The band of the Si-H stretch of SiH bonded to three Si (3 modes per cell) at the reacting site before the step Si-H* + SiMe3(NMe2) → Si-SiMe3* + HNMe2 on H-terminated Si(110) (one H per surface Si atom) (1.3 nm² cell) was studied in r2SCAN+rVV10 (remark: not checked against measurements; this method's intensities are noisy on Si and Ge, and weak ones by twofold or more), where its IR intensity per cell with the field normal to the surface equals 27 km/mol. The band of the scissor of NH2 bonded to Si (one mode per cell) at the reacting site before the step N-H* + SiH2I2 → N-SiH2I* + HI on β-Si3N4(0001) with 6.0 NH2 and 6.0 NH per nm² (1.5 nm² cell) was studied in rev-vdW-DF2 (remark: not checked against measurements), where its IR intensity per cell with the field normal to the surface equals 28 km/mol. The band of the antisymmetric C-H stretch of CH3 bonded to N (the lower in wavenumber of 2 such; 3 modes per cell) at the reacting site after the step N-H* + Hf(NEtMe)4 → N-Hf(NEtMe)3* + HNEtMe on (101) surface of α-cristobalite SiO<sub>2</sub> with 4.9 NH<sub>2</sub> groups per nm² (1.6 nm² cell) was studied in PBEsol (remark: not checked against measurements; one of several forms of this termination; the product may have lower forms), where its IR intensity per cell with the field normal to the surface equals 18 km/mol.